HfCl4 adsorbed on bare tetragonal SrTiO3(001), SrO-ended, coverage 0.83 per nm², intact | RPBE-D3//r2SCAN+rVV10 (remark: not checked against measurements; the real surface's reconstruction is left out; a bond of the surface opens) | binding energy to the surface (negative if bound) -4.20 eV
adsorption system of BF$_3$ on hydroxylated Y$_2$O$_3$(111) (bixbyite), 3.1 bridging OH nm^-2, undissociated, 0.52 molecules/nm² | RPBE-D3//r2SCAN+rVV10 (remark: not checked against measurements) | binding energy to the surface (negative if bound) -2.41 eV
N$_2$ adsorbed on H-terminated Si(110), with one H on each top Si atom, undissociated, 0.80 molecules/nm² | RPBE-D3//r2SCAN+rVV10 (remark: not checked against measurements) | binding energy to the surface (negative if bound) -0.09 eV
SiF$_4$ on chlorinated monoclinic HfO$_2$(-111) with 2.3 terminal and 6.9 bridging Cl per nm², undissociated, 0.76 molecules/nm² | rev-vdW-DF2//r2SCAN+rVV10 (remark: not checked against measurements) | binding energy to the surface (negative if bound) -0.21 eV